CrPd$_{2}$Ni$_{3}$P$_{3}$ in Amm2 by DFT-r2SCAN -> mean distance from Cr to its 11 nearest neighbours 2.625 Å